1. Al$_{12}$CuCo in R$\bar{3}$: TM DOS near E$_F$ (about ±0.4 eV) 0.405 states/eV per atom
2. Al$_4$NiCo$_5$Ti$_2$ in I4/mmm: HSE12s DOS near E$_F$ (about ±0.4 eV) 0.348 states/eV per atom
3. GaAl$_2$In$_3$N$_5$As in Cm, -1.5% [010] uniaxial strain: GGA-PBEsol DOS near E$_F$ (about ±0.4 eV) 0.100 states/eV per atom, E$_{strained}$ − E$_{unstrained}$ 1.736 meV/atom, axial stress under uniaxial loading (tensile positive) -2.352 GPa
4. HfMnRhFe in P4222: r²SCAN DOS near E$_F$ (about ±0.4 eV) 0.811 states/eV per atom, spin polarization near the Fermi level 16.31 %, largest single-site spin moment (m$_{max}$) 3.603 μB